| Formula | System | Theory | Remark | Result |
|---|---|---|---|---|
| antiparallel bilayer of GaS in AbbA AccA stacking | stacking listed bottom to top, anions in uppercase | r²SCAN+rVV10 | not checked against measurements | energy relative to AbbA BaaB stacking 63.35 meV per unit cell; interlayer spacing between the facing atomic planes 3.814 Å |
| an antiparallel bilayer of GaSe-type AlTe on InSe midway between AbbA BaaB and AbbA CbbC stacking | sites lettered from the bottom, anions in capitals, strained to a common lattice | rev-vdW-DF2 | not checked against measurements; sensitive to the choice of valence shells | energy relative to AbbA BaaB stacking 15.83 meV per unit cell; interlayer spacing between the facing atomic planes 3.366 Å |
| an antiparallel bilayer of GaSe in AbbA AccA stacking | sites lettered from the bottom, anions in capitals | optB86b-vdW | not checked against measurements; sensitive to the choice of valence shells | energy relative to AbbA BaaB stacking 68.29 meV per unit cell; interlayer spacing between the facing atomic planes 3.867 Å |
| bilayer of GaSe-type In2SSe (Se-In-In-S from the bottom) on InSe in AbbA AccA stacking | stacking notation starts at the bottom, capitals mark anions, common in-plane lattice imposed on the layers | r²SCAN+rVV10 | not checked against measurements | energy relative to AbbA BaaB stacking 81.25 meV per unit cell; interlayer spacing between the facing atomic planes 3.864 Å; electrostatic potential step (vacuum above minus below) -174.7 mV |
| an antiparallel bilayer of InSe in AbbA CbbC stacking | sites lettered from the bottom, anions in capitals | optB86b-vdW | not checked against measurements; sensitive to the choice of valence shells | energy relative to AbbA BaaB stacking -7.91 meV per unit cell; interlayer spacing between the facing atomic planes 2.957 Å |